DFT-LDA gives K$_{6}$OSe$_{2}$ (space group P$\bar{3}$m1, No. 164) an onset of strong absorption (10 per μm) of 2.716 eV, a reflectance at 589 nm of 16.16 %, a refractive index at 589 nm of 2.322, an extinction coefficient at 589 nm of 0.207, a refractive index at 193 nm of 0.914 and an extinction coefficient at 193 nm of 1.171.
LAK gives AsKSr (space group P4/nmm, No. 129) (lattice fixed to that of KSrSb) an onset of strong absorption (10 per μm) of 2.098 eV, a reflectance at 589 nm of 26.58 %, a refractive index at 589 nm of 3.045, an extinction coefficient at 589 nm of 0.477, a refractive index at 193 nm of 0.933 and an extinction coefficient at 193 nm of 0.802.
vdW-DF2 gives AgBGeO$_{4}$ (space group I$\bar{4}$, No. 82) an onset of strong absorption (10 per μm) of 3.295 eV, a reflectance at 589 nm of 12.55 %, a refractive index at 589 nm of 2.096, an extinction coefficient at 589 nm of 0.051, a refractive index at 193 nm of 1.892 and an extinction coefficient at 193 nm of 0.563.
HSE06 hybrid DFT predicts that MgO$_{6}$V$_{2}$ (space group C2/m, No. 12) has an onset of strong absorption (10 per μm) of 4.576 eV, a reflectance at 589 nm of 12.69 %, a refractive index at 589 nm of 2.106, an extinction coefficient at 589 nm of 0.000, a refractive index at 193 nm of 2.158 and an extinction coefficient at 193 nm of 1.077.
HSE06 hybrid DFT predicts that CsF$_{6}$KS (space group P312, No. 149) (lattice fixed to that of CsKSeF$_{6}$) has an onset of strong absorption (10 per μm) of 5.321 eV, a reflectance at 589 nm of 3.874 %, a refractive index at 589 nm of 1.490, an extinction coefficient at 589 nm of 0.000, a refractive index at 193 nm of 0.927 and an extinction coefficient at 193 nm of 0.007.
evGW@r²SCAN gives CuHg2AlTe4 (space group Pmn21) (-3% uniaxial strain along [100], other dimensions held) an onset of strong absorption (10 per μm) of 2.032 eV, a reflectance at 589 nm of 36.09 %, a refractive index at 589 nm of 3.911, an extinction coefficient at 589 nm of 0.600, a refractive index at 193 nm of 1.540 and an extinction coefficient at 193 nm of 2.191.
HSE06 hybrid DFT predicts that Cl$_{6}$Mg$_{2}$Pb (space group P$\bar{3}$1m, No. 162) (sheared by +1.12% between the [1$\bar{1}$00] and [11$\bar{2}$0] axes) has an onset of strong absorption (10 per μm) of 5.350 eV, a reflectance at 589 nm of 8.815 %, a refractive index at 589 nm of 1.845, an extinction coefficient at 589 nm of 0.000, a refractive index at 193 nm of 2.337 and an extinction coefficient at 193 nm of 0.645.
r²SCAN+D3(BJ) gives O (space group Cmcm, No. 63) an onset of strong absorption (10 per μm) of 1.402 eV, a reflectance at 589 nm of 43.28 %, a refractive index at 589 nm of 3.848, an extinction coefficient at 589 nm of 1.906, a refractive index at 193 nm of 3.316 and an extinction coefficient at 193 nm of 0.665. When O2 (solid) is measured, the refractive index is 1.25 (4 K).
HSE06 hybrid DFT predicts that Li4SnSiS6 (space group P1) (+3% uniaxial strain along [100]) has an onset of strong absorption (10 per μm) of 3.857 eV, a reflectance at 589 nm of 13.44 %, a refractive index at 589 nm of 2.158, an extinction coefficient at 589 nm of 0.000, a refractive index at 193 nm of 2.606 and an extinction coefficient at 193 nm of 1.056.
SCAN predicts that AsO$_{6}$SbSr (space group P312, No. 149) has an onset of strong absorption (10 per μm) of 4.806 eV, a reflectance at 589 nm of 9.272 %, a refractive index at 589 nm of 1.876, an extinction coefficient at 589 nm of 0.000, a refractive index at 193 nm of 1.837 and an extinction coefficient at 193 nm of 0.481.
r2SCAN meta-GGA gives Cu$_{2}$HgSSe$_{3}$Si (space group Cm, No. 8) an onset of strong absorption (10 per μm) of 1.639 eV, a reflectance at 589 nm of 28.02 %, a refractive index at 589 nm of 3.019, an extinction coefficient at 589 nm of 0.790, a refractive index at 193 nm of 2.228 and an extinction coefficient at 193 nm of 1.722.
r2SCAN meta-GGA predicts that La2MoO6 (space group I-42m) (at 3 GPa) has an onset of strong absorption (10 per μm) of 4.507 eV, a reflectance at 589 nm of 13.46 %, a refractive index at 589 nm of 2.159, an extinction coefficient at 589 nm of 0.000, a refractive index at 193 nm of 2.529 and an extinction coefficient at 193 nm of 1.189.
r²SCAN+D3(BJ) gives CH$_{4}$ (space group I$\bar{4}$3m, No. 217) an onset of strong absorption (10 per μm) of 9.038 eV, a reflectance at 589 nm of 3.101 %, a refractive index at 589 nm of 1.427, an extinction coefficient at 589 nm of 0.000, a refractive index at 193 nm of 1.535 and an extinction coefficient at 193 nm of 0.000.
MGGAC predicts that AlIn$_{4}$P$_{4}$Sb (space group Imm2, No. 44) (at a pressure of 4 GPa) has an onset of strong absorption (10 per μm) of 3.155 eV, a reflectance at 589 nm of 26.96 %, a refractive index at 589 nm of 3.158 and an extinction coefficient at 193 nm of 2.625.
HSE06 hybrid DFT predicts that YLuZn2P2O2 (space group P2/m) has an onset of strong absorption (10 per μm) of 3.451 eV, a reflectance at 589 nm of 24.77 %, a refractive index at 589 nm of 2.982, an extinction coefficient at 589 nm of 0.005, a refractive index at 193 nm of 1.883 and an extinction coefficient at 193 nm of 2.558.
r2SCAN meta-GGA predicts that Cl$_{2}$ILi (space group P6$_{3}$/mmc, No. 194) (at a pressure of 0.5 GPa) has an onset of strong absorption (10 per μm) of 3.545 eV, a reflectance at 589 nm of 14.54 %, a refractive index at 589 nm of 2.232, an extinction coefficient at 589 nm of 0.036, a refractive index at 193 nm of 1.536 and an extinction coefficient at 193 nm of 0.508.